Within DFT-HSE06, Be on C's site next to Be on C's site in C (space group Fd-3m) (charge +1, spin 1/2, about Cs symmetry, nucleus: C with 3 C at 1.51 to 1.52 Å and 1 Be at 1.80 Å, with the most spin) is found to have a ¹³C Fermi contact term a of 91.9 MHz, a ¹³C anisotropic hyperfine parameter b (A∥ = a + 2b) of 37.1 MHz, a ∫(ρ↑ − ρ↓) dV over the atom's Voronoi cell of 0.308 electrons, a s-orbital spin population in the atom's PAW sphere of 0.019 electrons and a p-orbital spin population in the atom's PAW sphere of 0.201 electrons.
A substitutional Al impurity at the Si site neighboring a substitutional vanadium impurity at the Si site in 4H-carborundum (space group P6<sub>3</sub>mc, #186) (4H polytype, charge -1, spin 1/2, on the hexagonal site of Si and the quasi-cubic site of Si, about Cs symmetry, nucleus: C with 3 Si at 1.86 to 1.88 Å and 1 V at 1.98 Å, 1.98 Å from the atom with the most spin) was studied in PBEsol on HSE06 geometries, where its ¹³C Fermi contact term a equals -14.5 MHz, its ¹³C anisotropic hyperfine parameter b (A∥ = a + 2b) equals -0.99 MHz and its ∫(ρ↑ − ρ↓) dV over the atom's Voronoi cell equals 0.002 electrons.